According to r²SCAN+rVV10, GeAs2Se5 in P2 has a total magnetic moment per atom of 0.00 μB/atom. According to r²SCAN+rVV10, an Er₆CoBr₁₀(010) slab in No. 2 (remark: 4f levels left out) has an ionization potential of 4.07 eV. At the DFT (r2SCAN) level, ScMnSi₂ in No. 59 shows an elastic shear modulus of 55 GPa and an elastic modulus of 141 GPa. According to DFT (r2SCAN), Ti₂ReAl in No. 63 has a crystal density of 8.33 g cm⁻³, a signed distance to the hull of all other phases (positive above) of -49 meV/atom, a cohesive energy of the solid of 5.67 eV per atom and an electronic density of states at the Fermi level N(E_F) of 0.20 per eV per atom.